DFT results

Task: estimate the ωB97X-D3(BJ) result for the transition state of the gas-phase silylation Ir(hfac)(CO)2 + SiH4 → Ir(SiH3)(CO)2 + Hhfac (singlet path, step 1 of 2; Hhfac: hexafluoroacetylacetone (enol), hfac: hexafluoroacetylacetonate).
Answer: hydrogen–oxygen distance for the bond that the reaction forms 2.46 Å and H-O Mayer bond order (bond formed by the reaction) 0.00

Q: What does ωB97X-D3(BJ) give for the product complex of the gas-phase protolysis Rh(C2H4)2(acac) + N2H4 → Rh(NH2NH)(C2H4)2 + Hacac (singlet; Hacac: acetylacetone (enol), acac: acetylacetonate)?
A: The hydrogen–oxygen distance for the bond that the reaction forms is 1.01 Å and the H-O Mayer bond order (bond formed by the reaction) is 0.86.

Q: What does ωB97X-D3(BJ) give for the reactant complex of the gas-phase reaction CoCp(CO) + Si(OOH)(OSiH3)3 → CoH(OOSi(OSiH3)3)Cp(CO) (triplet; second reactant: a molecular model of a hydroperoxide; surface modeled: silica)?
A: The scissile H–O bond distance is 0.98 Å, the Mayer bond order of the reaction's scissile H–O bond is 0.92, the cobalt–hydrogen distance for the bond that the reaction forms is 2.73 Å, the Co-H Mayer bond order (bond formed by the reaction) is 0.00, the cobalt–oxygen distance for the bond that the reaction forms is 3.08 Å and the Co-O Mayer bond order (bond formed by the reaction) is 0.00.

Task: estimate the ωB97X-D3(BJ) result for the gas-phase reaction Mo(MeCp)(CO)(NO) + SiF(OH)(OSiH3)2 → MoH(OSiF(OSiH3)2)(MeCp)(CO)(NO) (second reactant: a molecular model of a silanol beside a fluoride; surface modeled: silica) (remark: the path may end in a higher isomer of the product).
Answer: hydrogen–oxygen distance across the broken bond in the product 3.51 Å, MBO(H···O) for the cleaved bond in the product 0.00, new Mo–H bond length in the product 1.69 Å, Mo–H Mayer bond order in the product (new bond) 0.77, new Mo–O bond length in the product 2.04 Å and Mo–O Mayer bond order in the product (new bond) 0.69